Computed values

Q: What does r2SCAN with HSE06 band edges give for Ga2AsP(001) with a lutetium monosilicide overlayer (remark: this method failed its lab check)?
A: The φBn is 0.88 eV and the φBp is 0.93 eV.

Q: What does DFT (r2SCAN) give for substitutional In on the Si site at the ZrSi2(010)/Si(001) interface (1.69×10¹⁴ per cm²) (remark: an idealized interface; this method failed its lab check)?
A: The barrier height for electrons (ΦB,n) is 0.30 eV and the Schottky barrier height for holes is 0.48 eV.

Task: estimate the r2SCAN with hybrid band edges result for the a-Hf0.8Al0.2O1.9–indium phosphide interface (remark: a learned potential made the glass; this method failed its lab check).
Answer: conduction-band offset ΔEc (Hf0.8Al0.2O1.9 relative to InP) 2.784 eV and valence-band offset ΔEv (hole barrier) 2.277 eV

As measured, IrO2 on SiC (4H) has a Schottky barrier for electrons of 1.64 eV (298 K, as-deposited contact, zero-bias apparent barrier, I-V).
Task: estimate the r2SCAN with HSE06 band edges result for IrO2 on 6H-SiC(000-1) (remark: this method failed its lab check).
Answer: φBn 1.98 eV and φBp 0.93 eV